We ran HSE06 on ordered Al₀.₇₅In₀.₂₅P₀.₂₅Sb₀.₇₅ in Pm (remark: doubtful: it includes the strain energy of another functional's geometry) and found that its ΔH_mix relative to Al₄PSb₃ (R3m) and In₄PSb₃ (R3m) is -5.422 meV per atom.